Simulation summary

At the r2SCAN level, In<sub>Au</sub> (next to 6 Au and 6 Pd) in trigonal Pd<sub>2</sub>Au<sub>7</sub> (space group #162) (1 in every 21 substituted) shows a lattice constant a of 5.007 Å, a lattice constant c of 7.048 Å, a mean distance from the doped site to its 12 nearest neighbours of 2.878 Å and a change in volume per atom of 0.602 %. At the HSE06 level, a (010) film of Au5Cu (about 8 Å thick ({11-20} on the underlying hexagonal axes), with Pd for the outermost Au) shows a calculated band gap of 0.00 eV.